DFT results

At the r2SCAN level, CdZn4Se5 (space group I-4m2) shows a strongest infrared line of 201 cm-1, a strongest infrared line's intensity of 525 km/mol, a total infrared intensity of 1717 km/mol and a highest polar longitudinal frequency of 241 cm-1. According to r2SCAN+rVV10 and r2SCAN, alpha-MoHg2O4 has a strongest infrared line of 583 cm-1, a strongest infrared line's intensity of 3814 km/mol, a total infrared intensity of 8426 km/mol and a highest polar longitudinal frequency of 900 cm-1. At the r2SCAN+rVV10 and r2SCAN level, zinc-blende CdTe (space group F-43m, #216) shows a strongest infrared line of 140 cm-1, a strongest infrared line's intensity of 241 km/mol, a total infrared intensity of 241 km/mol and a highest polar longitudinal frequency of 166 cm-1. Experiment gives it a zone-centre LO phonon of 167 cm⁻¹ (zincblende, 298 K). At the r2SCAN level, mercury zinc sulfide (HgZnS2) (space group Pmc2_1, #26) shows a strongest infrared line of 223 cm-1, a strongest infrared line's intensity of 369 km/mol, a total infrared intensity of 1269 km/mol and a highest polar longitudinal frequency of 332 cm-1. At the r2SCAN level, bismuth gallium oxide (BiGaO3) (space group Pmc2_1, #26) shows a strongest infrared line of 268 cm-1, a strongest infrared line's intensity of 948 km/mol, a total infrared intensity of 4441 km/mol and a highest polar longitudinal frequency of 718 cm-1. According to r2SCAN, rubidium copper sulfide (RbCu3S2) (space group C2/m, #12) has a strongest infrared line of 173 cm-1, a strongest infrared line's intensity of 278 km/mol, a total infrared intensity of 727 km/mol and a highest polar longitudinal frequency of 315 cm-1. According to r2SCAN+U and HSE06, tapiolite-(Mn) (Ta2MnO6) has a strongest infrared line of 206 cm-1, a strongest infrared line's intensity of 3873 km/mol, a total infrared intensity of 14116 km/mol and a highest polar longitudinal frequency of 876 cm-1. At the r2SCAN level, Ca3P3N7 (space group P2/c, #13) shows a strongest infrared line of 965 cm-1, a strongest infrared line's intensity of 2886 km/mol, a total infrared intensity of 15494 km/mol and a highest polar longitudinal frequency of 1215 cm-1. At the r2SCAN+rVV10 and r2SCAN level, GeAsSe (space group Pnna, #52) shows a strongest infrared line of 247 cm-1, a strongest infrared line's intensity of 80.7 km/mol, a total infrared intensity of 286 km/mol and a highest polar longitudinal frequency of 323 cm-1. At the r2SCAN+rVV10 and r2SCAN level, ZrGeTe3Se (space group Cmc2_1, #36) shows a strongest infrared line of 184 cm-1, a strongest infrared line's intensity of 234 km/mol, a total infrared intensity of 788 km/mol and a highest polar longitudinal frequency of 251 cm-1. At the r2SCAN+U and HSE06 level, ZnCoF5 (space group C2/c) shows a strongest infrared line of 572 cm-1, a strongest infrared line's intensity of 694 km/mol, a total infrared intensity of 2280 km/mol and a highest polar longitudinal frequency of 707 cm-1. According to r2SCAN+rVV10 and r2SCAN, hydrophilite (CaCl2) has a strongest infrared line of 228 cm-1, a strongest infrared line's intensity of 239 km/mol, a total infrared intensity of 664 km/mol and a highest polar longitudinal frequency of 325 cm-1.